PbFBr in Cmcm, started as Cmcm by r2SCAN+rVV10 => formation enthalpy -1.90 eV/atom